DFT results

Formula & Functional & Remark & Reaction energy (each species adsorbed separately) [eV] \\
\hline
reaction Ni(CH2CHCH)(Cp)* → Ni(Cp)* + CH2CHCH* on Ni/Si-terminated NiSi(010) (axes b < a < c) & RPBE//rev-vdW-DF2 & this method puts whole depositions too far uphill; an adsorbate's ring lies on the surface, and has nearly left its metal & -0.96 \\